Formula  Symmetry  Method  Result
spinel manganese gallium oxide  -  r2SCAN+U shifted to the HSE06 gap  onset of direct absorption at 10 per μm 5.78 eV; direct absorption at 589 nm 0.00 per μm; efficiency of an ideal solar cell 0.5 μm thick by direct absorption 2.2 %
RbTlSb  C2/m  r2SCAN+rVV10  plasma frequency 1.41 eV; rms Fermi velocity 4.36 ×10⁵ m/s; resistivity times mean free path 115 ×10⁻¹⁶ Ω m²; lowest plasma frequency 1.00 eV; highest plasma frequency 1.68 eV; resistivity times mean free path along best axis 83.2 ×10⁻¹⁶ Ω m²
C16H20N2  P21/c  r2SCAN+rVV10  bulk over shear modulus 2.31; longitudinal sound speed 3.90 km/s; transverse sound speed 2.05 km/s; mean sound speed 2.29 km/s; Debye temperature 336 K; minimum lattice thermal conductivity 1.1 W/(m K)
RbZn4As3  P4/mmm  r2SCAN meta-GGA  bulk modulus 38 GPa
Ca2PdGa5  Cmcm  r2SCAN meta-GGA  states at the Fermi level per eV per atom of its element (Ca 3d) 0.23; states at the Fermi level per eV per atom of its element (Pd 4d) 0.099; states at the Fermi level per eV per atom of its element (Ga 4s) 0.033; states at the Fermi level per eV per atom of its element (Ga 4p) 0.23
Y8SiBi5  I-4  r2SCAN+rVV10  resistivity times mean free path along worst axis 59.7 ×10⁻¹⁶ Ω m²; spin polarisation of current 87 %
TiCuSn  I4/mmm  r2SCAN meta-GGA  unscreened plasma energy of free electrons 3.36 eV; least unscreened plasma energy over polarisations 2.63 eV; lowest plasmon 15.57 eV; plasmonic quality −ε1/ε2 at 633 nm 0.03; sunlight absorbed by an opaque piece 48 %; daylight through a 10 nm film 29 %
La6Sb2TeS3  C2/m  r2SCAN+rVV10  interband ε2 (3 eV) 6.6; interband ε2 (5 eV) 7.0